* VSe (P63/mmc), -1.6% biaxial strain in the (0001) plane: PBEsol (remark: not the ground state) density of states within about 0.2 eV of the Fermi level 1.113 states/eV per atom, mean Fermi velocity 2.255 10⁵ m/s, spin polarisation near the Fermi level 42.27 %, largest spin moment on one atom 1.726 μB, energy relative to the unstrained cell 2.053 meV/atom, mean in-plane stress, positive in tension -1.114 GPa
* Zn₃CdAs₈ (P3̄m1, No. 164): LDA volume 18.7 Å³/atom
* Ta3Ir (Pm-3n): PBEsol density of states within about 0.2 eV of the Fermi level 0.418 states/eV per atom, shear modulus (Hill average) 132.3 GPa, Young's modulus (Hill average) 340.0 GPa, elastic constant C11 528.0 GPa, elastic constant C12 131.4 GPa, elastic constant C44 100.4 GPa
* RbF₂ (I4/mmm, No. 139), +2% uniaxial deformation along [100]: PBEsol volume 18.7 Å³/atom
* InAlS3 (Cc): r2SCAN lowest optical phonon at the zone centre (negative if imaginary) 59.52 cm⁻¹
* TaW₅ (Cmmm, No. 65), -3.6% [001] uniaxial strain, lateral dimensions fixed: HSE06 (remark: without LO-TO splitting) highest zone-center phonon 249 cm-1
* GeSi₉ (R3m, No. 160): HSEsol electron effective mass 0.25 m_e
* C₆Br₄O₆Ru₂ (C2/m, No. 12), at 2 gigapascals: HSE06+D3(BJ) lowest optical phonon at the zone centre (negative if imaginary) 35.73 cm⁻¹